First-principles data

beta-carborundum, C–N defect pair (C$_{\mathrm{Si}}$–N$_{\mathrm{C}}$), 3C polytype, charge 0, spin 1/2, about C3v symmetry, nucleus: Si with 4 C at 1.87 to 1.94 Å, 3.05 Å from the atom with the most spin, mean of 6 alike by HSE06 => net unpaired spin inside the atomic Voronoi polyhedron 0.019 electrons, PAW-sphere s spin population of the atom 0.001 electrons, site-projected net spin of p character (PAW sphere) 0.005 electrons, d contribution to the site's PAW-sphere spin magnetisation 0.002 electrons
monoclinic hafnium dioxide, Mg–Zr defect pair (Mg$_{\mathrm{Hf}}$–Zr$_{\mathrm{Hf}}$), charge -1, spin 1/2, about C1 symmetry, nucleus: Hf with 7 O at 2.04 to 2.23 Å, 2.23 Å from the atom with the most spin by r²SCAN on HSE06 geometries (remark: this charge is never the stable one) => net unpaired spin inside the atomic Voronoi polyhedron -0.012 electrons